a zero-bias MIM junction of FE Hf₀.₅Zr₀.₅O₂(001) (Pca2_1) with W(110) on both sides (8 cation planes thick, ordered alloy, bcc W strained to fit the film, abrupt single-domain model, polarization counted from cubic fluorite, with 1/6 O removed for each outermost cation at its top interface, polarized away from the top interface) was studied in r2SCAN+rVV10 (remark: not checked against measurements; includes any change in the interface's reconstruction), where its uncorrected oxygen removal energy at the stoichiometric interface with respect to O₂ at 0 K equals 4.40 eV per O removed.